Calculated properties

With HSE06, we obtain for orthorhombic AlPt6Mg5 in Immm, orthorhombic a density of states within about 0.4 eV of the Fermi energy of 0.186 states/eV per atom.
With r2SCAN+rVV10, we obtain for trigonal PdTiGe in P31m, trigonal a density of states within about 0.4 eV of the Fermi energy of 0.573 states/eV per atom.
Calculations on Mg15Rh3Cu2Hg in C2/m with SOGGA yield a density of states within about 0.4 eV of the Fermi energy of 0.423 states/eV per atom and an enthalpy of mixing ΔH_mix from the P4/mmm end members Mg5RhCu and Mg5RhHg of 1.861 meV per atom.
With HSE06, we obtain for a neutral Ag vacancy (site 3 of 3) in Au4Ag3Bi in Pmma (32-atom cell) (remark: doubtful) a density of states within about 0.4 eV of the Fermi energy of 0.236 states/eV per atom.
Calculations on hexagonal Ni3N with BEEF-vdW yield a density of states within about 0.4 eV of the Fermi energy of 0.710 states/eV per atom.
Calculations on tetragonal AlCu2Ti in P4mm, tetragonal with PBEsol yield a density of states within about 0.4 eV of the Fermi energy of 0.463 states/eV per atom.
With mBEEF, we obtain for neutral antisite vanadium on the Ta sublattice in hexagonal VTaSi in P-62m, hexagonal (27-atom cell) (remark: doubtful) a density of states within about 0.4 eV of the Fermi energy of 0.387 states/eV per atom, an electron spin polarization in an energy window around E_F of -22.27 %, a M_tot per cell of 11.34 μ_B and a maximum site-projected spin moment of 1.535 μ_B.
With r2SCAN, we obtain for monoclinic Co2MnScC in P2/m, monoclinic a density of states within about 0.4 eV of the Fermi energy of 0.629 states/eV per atom, an electron spin polarization in an energy window around E_F of -9.55 % and a maximum site-projected spin moment of 2.265 μ_B.